dissociative electron ionisation of an isolated NbH$_{2}$ molecule into NbH⁺, atomic hydrogen and 2 outgoing electrons by r2SCAN-D4//ωB97X-D3(BJ) (remark: not checked against measurements) → thermochemical threshold at 0 K 9.88 eV
an adlayer of Cp on Si-terminated ZrSi2(021) (axes c < a < b), 0.92 nm² cell by optB88-vdW//rev-vdW-DF2 (remark: not checked against measurements) → mean energy of formation per adsorbate from CH$_{4}$(g) and H$_{2}$(g) at 1.1 per nm² 4.99 eV, mean energy of formation per adsorbate from CH$_{4}$(g) and H$_{2}$(g) at 2.2 per nm² 5.13 eV, mean energy of formation per adsorbate from CH$_{4}$(g) and H$_{2}$(g) at 3.3 per nm² 5.38 eV, mean energy of formation per adsorbate from CH$_{4}$(g) and H$_{2}$(g) at 4.4 per nm² 5.57 eV
SnO$_{2}$:W (P42/mnm, 6.25% of the Sn sublattice, [W] = 1.7×10²¹ cm⁻³), periodic array of neutral dopants, at the undoped r2SCAN lattice, no spin-orbit coupling by r²SCAN (remark: not checked against measurements; dopant states pin the Fermi level, so the carrier count is an estimate) → mean energy of the lowest majority-spin W d level in the conduction band (above the valence band edge) 3.04 eV, bottom of the lowest majority-spin W d level in the conduction band (above the valence band edge) 2.96 eV, top of the lowest majority-spin W d level in the conduction band (above the valence band edge) 3.14 eV, filling fraction of the lowest majority-spin W d level resonant with the conduction band 49 %, share on W of the lowest majority-spin W d level in the conduction band 65 %
wurtzite ZnO, Sc$_\text{Zn}$ defect, charge +1, no free-carrier scattering, 1e20 defects/cm³ by HSE06 (partly with r2SCAN force constants) + T-matrix and Boltzmann transport (remark: the same calculation in r2SCAN missed its lab check on dopants that give free carriers; the defect's scattering is probably a little low) → lattice thermal conductivity perpendicular to the c axis at room temperature 48.0 W m-1 K-1, c-axis lattice thermal conductivity κ$_{L}$ at room temperature 46.2 W m-1 K-1
a-SiO$_{2}$ (4.1 OH/nm²), reaction O-H* + Ru(EtCp)2 → O-Ru(EtCp)* + EtCpH (Ru(EtCp)2 = bis(ethylcyclopentadienyl)ruthenium) at a full inhibitor layer of bis(dimethylamino)dimethylsilane (bound by SiMe2(NMe2)2 + H* → SiC4H12N* + C2H7N; 2.1 per nm²), less one molecule per cell,, 1.45 nm² cell, gas at 10 Pa by transition-state theory on rev-vdW-DF2//r2SCAN+rVV10 (remark: not checked against measurements; one patch of a glass that a learned potential made; the reference layer relaxed to a lower form; the slab has a lower form; with estimated vibrations) → Arrhenius activation energy E$_{a}$ with the adsorbed state as initial state, T = 250 °C 2.19 eV, log10 of the rate constant from the adsorbed state in s⁻¹ at 250 °C -10.1, base-10 logarithm of the reverse rate coefficient in s⁻¹ at 250 °C 7.2, Arrhenius desorption energy E$_{des}$ of the gaseous product, T = 250 °C 1.33 eV, log10 of the desorption rate constant of the gaseous product in s⁻¹ at 250 °C 5.0, log10 of the reactive uptake coefficient at 250 °C -23.2
gaseous Sb(vinyl)Cl2, name: dichloro(vinyl)antimony by binary-encounter-Bethe (BEB) theory on Hartree-Fock orbitals with an ωB97M-V threshold (remark: not checked against measurements) → σ$_{max}$ (total electron-impact ionization) 14.9 Å², electron energy at the ionization cross section maximum 68 eV
polar orthorhombic (Pca21) HfO$_{2}$ with Ba on 3.12% of the cation sites and compensating vacancies on 1.56% of the O sites, stress-free, one quasi-random Hf31BaO63 cell, uniform polarization reversal with the polar and spacer layers swapping roles by HSE06 on r2SCAN+rVV10 geometries (remark: not checked against measurements; may be too low, as this method's own top may lie elsewhere; another path to the same state is lower) → switching barrier E$_{b}$ 56.1 meV per formula unit
CH$_{3}$OH* dissociation to CH$_{3}$O* and H* on the Ru(0001) surface with 1.3 preadsorbed EtCp ligands per nm², 1.59 nm² cell by harmonic transition-state theory on r2SCAN+rVV10//rev-vdW-DF2 (remark: the same calculation in rev-vdW-DF2 missed its lab check on clean surfaces' barriers) → log10 of the forward rate constant in s⁻¹ at 200 °C 8.5, log10 of the forward rate constant in s⁻¹ at 300 °C 9.1, log10 of the forward rate constant in s⁻¹ at 400 °C 9.6, log10 of the site-normalized backward rate constant in s⁻¹ at unit coverages, 300 °C 2.5
BN in #216, Zn at the B position by DD-RSH-CAM (remark: this charge state isn't settled) → minimum Zn–N interatomic distance in charge state +1 1.80 angstrom, zinc displacement from the lattice site in the +1 charge state 0.03 angstrom, minimum Zn–N interatomic distance in charge state -1 1.82 angstrom, zinc displacement from the lattice site in the -1 charge state 0.00 angstrom
H_i in a-In-Ga-Zn-O (In:Ga:Zn = 2:3:1), mean over samples by HSE06 + transition-state theory with r2SCAN prefactors (remark: a learned potential made the glass; the activation energy is too high, to judge by measurements) → effective activation energy of defect diffusion, charge state +1, 100 to 400 °C 1.32 eV
a-InGaZnO (In:Ga:Zn = 3:1:2), O atom (bonded to 1 In, 1 Ga and 2 Zn; 3.45 Å from the defect) at interstitial H (charge -1; as a hydroxyl; nearest metals Zn at 2.4 Å, Zn at 2.4 Å, Zn at 2.6 Å, In at 2.6 Å and In at 2.7 Å) by r²SCAN (remark: not checked against measurements; a learned potential made the glass; it may ionize in a larger cell; metals trap two of the electrons, and in HSE06 such forms are almost never as stable as charge +1; without the cell's charged background, about 0.2 eV higher per unit of positive charge; with the core hole its sign may differ) → initial-state O 1s core-level binding energy shift relative to the O average in the defect-free film 0.45 eV, change in the atom's initial-state O 1s binding energy on introducing the defect 0.08 eV
added zinc atom in borosilicate glass with B:Si = 4:15, charge +2, Fermi level at mid-gap, mean over cells' lowest sites by r²SCAN (remark: not checked against measurements; the glass is a bond-switching model) → solution energy relative to bulk Zn 3.21 eV, dissolution energy with respect to a free Zn atom 1.73 eV